DFT-r2SCAN predicts that oxygen vacancy near the a-SiO₂/a-InGaZnO₄ interface (model 2) (0.4 Å into the amorphous SiO2 from interface 1, total charge +2, reaction: H in the O vacancy + H on a nearby anion → the vacancy + H2) (remark: one path at one site in one model; the end is hardly a minimum; no saddle lies above both ends; only H's modes are counted, with one too many at the saddle; not checked against measurements) has a zero-point correction to the forward barrier (with hydrogen) of -0.173 eV, a zero-point correction to the forward barrier (with deuterium) of -0.123 eV, a zero-point correction to the reverse barrier (with hydrogen) of 0.006 eV, a zero-point correction to the reverse barrier (with deuterium) of 0.004 eV, a zero-point correction to the reaction energy (with hydrogen) of -0.179 eV and a zero-point correction to the reaction energy (with deuterium) of -0.127 eV.